Within r²SCAN+U, Bi2FeGaO6 (R3) is found to have a magnetic moment of 0.00 μB per atom.

Within PBEsol, TiSnF6 (C2) is found to have a magnetic moment of 0.00 μB per atom.

Tb18CuAl5 (P-62m) was studied in r2SCAN (remark: 4f moments left out; the magnetic order is undecided), where its magnetic moment equals 0.02 μB per atom.

Within HSE06, SrMo2O4 (P-1) is found to have a magnetic moment of 0.00 μB per atom.

LiGaS2 (I-42d) was studied in r²SCAN+rVV10, where its magnetic moment equals 0.00 μB per atom.

Within r2SCAN, In3O2 (P-3m1) is found to have a magnetic moment of 0.00 μB per atom.

Within r²SCAN+rVV10, InPS (Pnma) is found to have a magnetic moment of 0.00 μB per atom.

Mg5Sn3(CN2)2N6 (R-3m) was studied in PBEsol, where its magnetic moment equals 0.00 μB per atom.

Within r²SCAN+rVV10, LaOsGe3 (I4mm) is found to have a magnetic moment of 0.00 μB per atom.

BeB2S4 (I-4) was studied in PBEsol, where its magnetic moment equals 0.00 μB per atom.

NdOF (P-62m) was studied in r²SCAN+rVV10 (remark: 4f moments left out), where its magnetic moment equals 0.00 μB per atom.

Within r²SCAN+U, MnSnGeO5 (Pnma) is found to have a magnetic moment of 0.00 μB per atom.

LaAlWO6 (P312) was studied in r2SCAN, where its magnetic moment equals 0.00 μB per atom.

Within r²SCAN0, RbBa4(AsO4)3 (P63) is found to have a magnetic moment of 0.00 μB per atom.

CaGeP2S6 (P1) was studied in r2SCAN, where its magnetic moment equals 0.00 μB per atom.

Within r2SCAN, HoTaO3 (Ima2) (remark: 4f moments left out) is found to have a magnetic moment of 0.00 μB per atom.

vacancy-ordered double perovskite Cs2SnI6 was studied in r2SCAN, where its magnetic moment equals 0.00 μB per atom.

Within r2SCAN, La3V2O8(AsO4) (C2/c) is found to have a magnetic moment of 0.00 μB per atom.

Within HSE06, MgB7 (Imma) is found to have a magnetic moment of 0.00 μB per atom.

Within HSE06, La2W3O12 (C2/c) is found to have a magnetic moment of 0.00 μB per atom.

Within r²SCAN+U, MnTa2O6 (P42/mnm) is found to have a magnetic moment of 0.00 μB per atom.

Be2SnGeP4 (I-4) was studied in HSE06, where its magnetic moment equals 0.00 μB per atom.

Within r2SCAN, Li2Lu2Y4N7 (R3m) (remark: the magnetic order is undecided) is found to have a magnetic moment of 0.03 μB per atom.

Within r2SCAN, In9S10 (P-3m1) is found to have a magnetic moment of 0.00 μB per atom.